First-principles data

compound & space group & method & remark & highest optical phonon frequency at Γ [1/cm] \\
\hline
Ti$_3$Ru$_2$ & P4/mmm, no. 123 & MACE-MPA-0 (machine-learned potential) & without LO-TO splitting & 330 \\
AgCu$_9$ & P4/m, no. 83 & DFT (PBEsol) & without LO-TO splitting & 247 \\